Simulation summary

At the RPBE ΔSCF on r²SCAN+rVV10 geometries level, a Pt atom (in C8H13Pt; bonded to 7 C, and to 2 Ru of the surface) of the adsorbed product of the step Pt(MeCp)Me3 → Pt(MeCp)Me2* + Me* on Ru(0001)-p(2×2)-O (θ = 1/4, hcp sites) (surface coverage 0.99 nm⁻²) (remark: not checked against measurements; the product may have lower forms; less sure for a transition metal in a compound) shows a core-level Pt 4f7/2 binding-energy shift (relative to Pt bonded to 8 C in gaseous Pt(MeCp)Me3, after adding the adsorbate-free surface's work function) of -1.15 eV.